Calculated properties

ordered InAl₀.₅Ga₀.₅O₃ in R3, -3% biaxial strain parallel to (0001), zero out-of-plane strain
functional: DFT-PBE
lowest zone-centre optic mode frequency (negative when imaginary): 144.4 cm-1
⟨ε∞⟩: 4.275
polarization-averaged long-wavelength refractive index: 2.068
double refraction (ne − no): -0.048

ScCoO₃ in R-3c
functional: DFT-PBEsol
ρ: 5.456 g/cm3
average nearest-neighbour interatomic distance: 1.914 Å
lattice parameter along the a axis: 5.196 Å
cell length c: 11.86 Å
average distance from the Sc site to its 9 nearest neighbors: 2.372 Å

GaSe, 2D sheet
functional: AM05
lowest zone-centre optic mode frequency (negative when imaginary): 51.81 cm-1

MoCr₃ in Cmmm, +1% [010] uniaxial strain
functional: DFT-PBE
D(E) averaged from about 0.2 eV below to about 0.2 eV above EF: 0.774 states/eV per atom
Fermi-surface average of vF: 4.735 10⁵ m/s

TaMoSeTe₃ in P-3m1
functional: rev-vdW-DF2
formation energy: -0.35 eV/atom

ordered Ga₀.₅Al₀.₅P in P-4m2, biaxial ε∥ = +2%, (001) plane
functional: DFT (LDA)
cell volume per atom: 20.4 Å^3/atom

MgS in P6₃mc, biaxial ε∥ = +2%, (0001) plane
functional: PBE+D3(BJ)
hole effective mass (harmonic mean over directions): 0.669 mₑ
strain-induced change in total energy: 5.488 meV atom⁻¹
avg. in-plane stress (+ = tension): 1.985 GPa

V₃Fe₃Sn₂ in P-6m2, +4.5% [0001] uniaxial strain
functional: PET-OMat-S (machine-learned potential)
strain-induced change in total energy: 19.15 meV atom⁻¹
applied uniaxial stress (σ > 0 for tension): 8.700 GPa